Computed values

formula & system & functional & remark & electron barrier height for polarization directed away from the interface [eV] & E$_{C}$ − E$_{F}$ at the interface that the polarisation points towards [eV] & hole Schottky barrier height with polarization pointing away from the interface [eV] & hole Schottky barrier height with polarization pointing toward the interface [eV] \\
\hline
short-circuited Re(0001)/wurtzite Al$_{0.67}$Sc$_{0.33}$N(0001)/Re(0001) capacitor & 8 cation layers thick, ordered alloy with zigzag minority-cation chains, hcp Re strained to match the film, single domain, abrupt interfaces & self-consistent HSE06 on r2SCAN+rVV10 geometries & the same calculation in HSE06 missed its lab check; a hybrid is unreliable in the metal & 1.64 & 1.66 & 2.60 & 2.58 \\
ferroelectric Pca2_1 Hf$_{0.5}$Zr$_{0.5}$O$_{2}$(001) film sandwiched between O-terminated IrO$_{2}$(100) electrodes under short-circuit conditions & 8 cation planes thick, ordered alloy, rutile IrO2 strained to fit the film, abrupt single-domain model, polarization counted from cubic fluorite & TASK on r2SCAN+rVV10 geometries & the same calculation in HSE06 missed its lab check; the film became distorted at an interface & 4.16 & 2.27 & 1.16 & 3.06 \\